{"compound": "YSc2S3", "space_group": "P-3m1", "system": "(11-20) surface, 5.6 Å film", "method": "HSE12s", "remark": "doubtful: it includes the strain energy of another functional's geometry", "surface energy [J m-2]": 1.03}
{"compound": "intermetallic CaPtPdAl2", "space_group": "#129", "system": "neutral aluminum on the platinum site (Al_Pt), 40-site supercell", "method": "r2SCAN meta-GGA", "mean outward relaxation of the nearest neighbours around the defect [angstrom]": 0.084, "max. displacement of host atoms [angstrom]": 0.256}
{"compound": "intermetallic ScPdGa(11-20) surface", "space_group": "#187", "system": "film 13.1 angstroms in thickness", "method": "r2SCAN meta-GGA", "density of states within about 0.2 eV of the Fermi energy [states/eV per atom]": 0.605}
{"compound": "TaSiC2", "space_group": "#115", "system": "zirconium dopant on a tantalum site (Zr_Ta), substituted fraction x = 1/8", "method": "r2SCAN meta-GGA", "density of states within about 0.4 eV of the Fermi energy [states/eV per atom]": 0.240}
{"compound": "intermetallic FePtPdCu", "space_group": "#119", "system": "neutral copper on the iron site (Cu_Fe), 32-site supercell", "method": "DFT (PBEsol)", "density of states within about 0.4 eV of the Fermi energy [states/eV per atom]": 0.579, "electron spin polarization in an energy window around E_F [%]": -38.57, "net spin magnetic moment per cell [μB]": 27.46, "largest single-site spin moment (m_max) [μB]": 3.210}
{"compound": "intermetallic Nb2CuZn3", "space_group": "#194", "system": "neutral vacancy on the copper sublattice (V_Cu), 36-atom supercell, referenced to the pure elements", "method": "PET-OMat-S (machine-learned potential)", "energy of formation [eV]": 1.41}
{"compound": "SnSi6C2Ge5", "space_group": "#1", "system": "neutral vacancy on the carbon sublattice (V_C) (next to 3 Si and 1 Sn), 28-atom supercell, referenced to the pure elements", "method": "HSE06 hybrid DFT", "remark": "doubtful: it includes the strain energy of another functional's geometry", "energy of formation [eV]": -0.43}
{"compound": "intermetallic TaFe2Al", "space_group": "#123", "system": "neutral tantalum on the aluminum site (Ta_Al), 32-site supercell", "method": "r2SCAN meta-GGA", "mean outward relaxation of the nearest neighbours around the defect [angstrom]": -0.001, "max. displacement of host atoms [angstrom]": 0.069}